First-principles data

With DFT (LDA), we obtain for V₂C (P3̄m1, no. 164) a mean density of states in a window of roughly ±0.2 eV centred on EF of 0.577 states/eV per atom and an average band velocity magnitude at EF of 2.183 10⁵ m/s.

Calculations on a (001) film of LiZn (about 7 Å thick, with Cd for the outermost Li) with DFT (LDA) (remark: doubtful) yield a mean density of states in a window of roughly ±0.2 eV centred on EF of 0.324 states/eV per atom.